[revTPSS] Mn3Fe3SbP2 (P-6): mean density of states in a window of roughly ±0.4 eV centred on EF = 0.523 states/eV per atom, near-EF spin polarization = -34.39 %, largest local spin magnetic moment μ_spin = 2.959 Bohr magnetons
[MACE-MPA-0 (machine-learned potential)] HfWTe8 (P422) (remark: without LO-TO splitting): ω_max(Γ) = 150 cm-1
[LDA] NiAs-type titanium monosulphide, (10-10) surface, slab thickness = 13.8 Å: surface formation energy = 1.49 J m⁻²
[HSE06@PBE] SnGeO4 (Cmmm), (010) surface, slab thickness = 9.8 Å: ionization potential (IP) = 8.51 eV
[BLYP] Hf3SiO8 (Cmmm), (100) surface, slab thickness = 9.9 Å: electron affinity (EA) = 4.42 eV
[r2SCAN] Cd5S2Se2Te (I-4m2), (100) surface, slab thickness = 6.5 Å: surface formation energy = 0.39 J m⁻²
[LDA] Sn3C2Ge (I-4m2), neutral Sn vacancy (2-fold site), 30-atom cell, from the pure elements: defect formation energy = 0.83 eV
[PBE] nickel monogermanide (NiGe), (001) thin film, around 9 angstroms thick, outermost germanium swapped out for aluminum: vacuum work function = 4.01 eV
[r2SCAN] Bi2Sb2SeTe5, neutral Te-on-Bi antisite (next to 1 Se and 5 Te) in a sheet, 20-atom cell (remark: doubtful): total spin magnetic moment of the cell = 0.111 Bohr magnetons, largest local spin magnetic moment μ_spin = 0.033 Bohr magnetons
[PBE] MgZn2O3 (P3m1), neutral O vacancy (site 5 of 6), 36-atom cell: mean outward NN displacement Δr around the defect = -0.072 Å, largest atomic shift in the host crystal = 0.306 Å
[r2SCAN] CdGeSe3 (R3m), isolated sheet, layer count 3: mean density of states in a window of roughly ±0.2 eV centred on EF = 0.550 states/eV per atom
[MACE-MPA-0 (machine-learned potential)] SnGeSi18 (Cm): polycrystalline shear modulus in the Voigt-Reuss-Hill approximation = 44.61 GPa, polycrystalline Young's modulus (Hill) = 113.5 GPa, maximum zone-centre phonon frequency ω_max of the modelled cell = 421.4 cm-1, mixing energy relative to GeSi9 and SnSi9 in the Cm structure = -0.777 meV/atom, Poisson's ratio νH in the Hill approximation = 0.272, Vickers hardness predicted by an empirical model = 6.737 GPa